DFT results

zircon-type ZrSiO4, Li dopant on a Zr site, at the chemical-potential limit giving the lowest formation energy, Δμ(Li) = -3.11 eV, Δμ(Zr) = -9.26 eV (elemental references)
functional: r2SCAN with HSE06 band edges
remark: not checked against measurements
formation energy with Fermi level at valence band top (charge 0): 7.87 eV
formation energy with Fermi level at valence band top (charge -1): 8.56 eV

In3AlAs4 in P-43m, Bi dopant on an As site, chemically ordered alloy, growth conditions giving the lowest formation energy, Δμ(Bi) = 0 eV, Δμ(As) = -0.64 eV with respect to elemental Bi and As
functional: r2SCAN+rVV10 with HSE06 band edges
remark: not converged with the cell's size; not checked against measurements
formation energy with Fermi level at valence band top (charge +1): 0.68 eV

luzonite Ga3AlAs4 in P-43m, Rh dopant on an Al site, chemically ordered alloy, growth conditions giving the lowest formation energy, Δμ(Rh) = -1.3 eV, Δμ(Al) = -1.03 eV with respect to elemental Rh and Al
functional: r2SCAN with HSE06 band edges
remark: the defect may not keep this charge in a larger cell; not checked against measurements
formation energy with Fermi level at valence band top (charge -3): 7.13 eV

rhombohedral bismuth telluride, Ru dopant on a Bi site, at the chemical-potential limit giving the lowest formation energy, Δμ(Ru) = -0.34 eV, Δμ(Bi) = 0 eV (elemental references)
functional: r2SCAN+rVV10 with HSE06 band edges
remark: the defect may not keep this charge in a larger cell; not checked against measurements
formation energy with Fermi level at valence band top (charge +3): 2.05 eV

GaAl3P4 in P-43m, Ag on Al's site, an ordered alloy, in the growth that favours it most, with chemical potentials relative to the elements of 0 eV for Ag and -1.42 eV for Al
functional: r2SCAN with HSE06 band edges
remark: not checked against measurements
formation energy with Fermi level at valence band top (charge +1): 1.91 eV
formation energy with Fermi level at valence band top (charge 0): 2.21 eV
formation energy with Fermi level at valence band top (charge -2): 4.45 eV

Si2CN4 (silicon carbodiimide nitride) in Aea2, Mn dopant on a Si site, μ_Mn − μ_Mn(elemental) = -1.38 eV, μ_Si − μ_Si(elemental) = -2.98 eV
functional: r2SCAN with HSE06 band edges
remark: the host itself is unstable; the chemical potentials are unsure; the defect may not keep this charge in a larger cell; not checked against measurements
formation energy with Fermi level at valence band top (charge +2): 1.47 eV

Ga3AlP4 in P-43m, interstitial Ti, an ordered alloy, in the growth that favours it most, with chemical potentials relative to the elements of -1.6 eV for Ti
functional: r2SCAN with HSE06 band edges
remark: a lower state may be missing; not checked against measurements
formation energy with Fermi level at valence band top (charge +2): 1.39 eV
formation energy with Fermi level at valence band top (charge +1): 2.07 eV
formation energy with Fermi level at valence band top (charge 0): 4.04 eV
formation energy with Fermi level at valence band top (charge -1): 6.33 eV
formation energy with Fermi level in mid gap: 3.21 eV

alpha-gallium oxide, Er dopant on a Ga site, at the chemical-potential limit giving the lowest formation energy, Δμ(Er) = -5.07 eV, Δμ(Ga) = -0.17 eV (elemental references)
functional: r2SCAN with HSE06 band edges
remark: the guest's 4f shell is frozen; not checked against measurements
formation energy with Fermi level at valence band top (charge 0): 1.80 eV
formation energy with Fermi level in mid gap: 1.80 eV

PbZrO3 (lead zirconate) in Pbam, Be dopant on a Zr site, at the chemical-potential limit giving the lowest formation energy, Δμ(Be) = -4.85 eV, Δμ(Zr) = -9.04 eV (elemental references)
functional: r2SCAN with HSE06 band edges
remark: not checked against measurements
formation energy with Fermi level at valence band top (charge 0): 3.31 eV
formation energy with Fermi level at valence band top (charge -2): 4.67 eV
formation energy with Fermi level in mid gap: 0.82 eV

Al8SbAs7 in F-43m, interstitial F atom, ordered alloy, under the most favorable growth conditions for the defect, Δμ_F = -4.99 eV relative to the elemental phase
functional: r2SCAN with HSE06 band edges
remark: a lower state may be missing; not checked against measurements
formation energy with Fermi level at valence band top (charge +1): 2.09 eV
formation energy with Fermi level at valence band top (charge 0): 2.35 eV
formation energy with Fermi level at valence band top (charge -1): 2.53 eV
formation energy with Fermi level in mid gap: 1.70 eV

B-Ta2O5 in C2/c, interstitial Ar, with the pure elements as reservoirs
functional: HSE
remark: a lower state may be missing; the guest may have taken a host atom's site; not checked against measurements
formation energy with Fermi level at valence band top (charge +3): 0.07 eV

alpha-quartz germanium dioxide in P3121, Gd dopant on a Ge site, at the chemical-potential limit giving the lowest formation energy, Δμ(Gd) = -8.48 eV, Δμ(Ge) = -3.08 eV (elemental references)
functional: r2SCAN with HSE06 band edges
remark: not converged with the cell's size; the guest's 4f shell is frozen; not checked against measurements
formation energy with Fermi level at valence band top (charge +2): 0.58 eV
formation energy with Fermi level at valence band top (charge +1): 2.24 eV
formation energy with Fermi level at valence band top (charge -1): 6.21 eV
formation energy with Fermi level in mid gap: 3.47 eV